DFT results

formula & space group & functional & density of states within about 0.4 eV of the Fermi level [states/eV per atom] \\
\hline
R8 Ge & R-3 & PBE & 0.144 \\